At the DFT (PBE) level, a neutral Au vacancy in C15 Au2Na (24-atom supercell) shows a mean radial displacement of the defect's first coordination shell (positive outward) of -0.039 angstrom and a maximum host-atom displacement of 0.041 angstrom.
According to DFT (PBE), ordered Zr0.5Ti0.5Si2(110) surface (F222) (t_film = 6.4 Å) has a work function φ of 3.73 eV.
According to DFT (PBEsol), antifluorite dilithium selenide(111) surface (Fm-3m) (t_film = 13.7 Å) has an E_vac − E_CBM of 1.48 eV.
According to rev-vdW-DF2, a free-standing 2D crystal of alpha-germanium(II) selenide (Pnma) (3-layer slab) has a nearest-neighbor distance averaged over all atoms of 2.571 angstrom, an out-of-plane distance between the outermost atoms of 13.65 angstrom and a mean interlayer spacing ⟨d⟩ of 5.497 angstrom.
According to DFT (PBEsol), Si4Ge3Sn (P3m1) has an a-axis length of 3.976 angstrom and a c of 13.22 angstrom.
According to DFT (PBEsol), ordered Mg0.5Zn0.5Ga1.5Al0.5O4 (R3m) has an atomic volume of 10.2 Å3/atom.
According to DFT (PBE), a neutral Se vacancy (site 1 of 4) in ordered Hf0.75Ti0.25SSe (P3m1) (48-atom supercell) (remark: doubtful: the moment doesn't fit the electron count, so bands are partly filled on this k-mesh) has a net spin magnetization integrated over the cell of 1.238 μB and a largest single-site spin moment (m_max) of 0.412 μB.
At the DFT (PBE) level, a La-on-Sr substitution in cubic strontium titanium trioxide (1/8 substitution) (remark: doubtful) shows a net spin magnetization integrated over the cell of 0.109 μB and a largest single-site spin moment (m_max) of 0.014 μB.
According to DFT (PBEsol), WMoC2 (Pmm2) has an a-axis length of 2.817 angstrom, a lattice parameter b of 2.895 angstrom and a c of 5.011 angstrom.
In the lab, FeCo (Pm-3m) shows an ordered moment of 2.9 μB (for Fe). At the WC level, FeCo (P2_1/m) shows an electronic density of states near the Fermi level (within about 0.2 eV) of 0.904 states/eV per atom, an average vF of 3.298 10⁵ m/s, a degree of spin polarisation around EF of -62.20 % and a largest single-site spin moment (m_max) of 2.558 μB.
According to DFT (PBEsol), the (001) surface of PbBi (Fm-3m) (9.6 Å film) has a surface energy σ of 0.34 J/m^2.
At the rSCAN level, ordered AlTa0.5Nb0.5O4 (P2) shows a calculated band gap of 3.81 eV.